Calculated properties

At the r²SCAN level, AlB₅P₅As [Pm] (+1% [010] uniaxial strain) shows a longest P bond length in the first coordination shell of 2.265 angstrom and a mean lateral strain ε_lat of -0.126 %.

At the r²SCAN level, monoclinic nickel diphosphide [C2/c] (biaxially strained by +1.5% in the (010) plane) shows a longest P bond length in the first coordination shell of 2.236 angstrom and a strain component in the direction normal to (010) of -0.544 %.